Calculated properties

Calculations on a random distribution of Ir on the Ni sublattice of NiAl (Pm-3m) (c = 2.8/100 per lattice site, or 6% relative to Ni sites only) with DFT-PBEsol yield a typical Ir–Ir nearest-neighbor distance of 4.52 Å, a typical separation of Ir from its nearest Ni neighbour of 2.84 Å, a typical separation of Ir from its nearest Al neighbour of 2.52 Å, a typical Ni–Ni nearest-neighbor distance of 2.84 Å, a typical separation of Ni from its nearest Al neighbour of 2.47 Å and a typical Al–Al nearest-neighbor distance of 2.83 Å.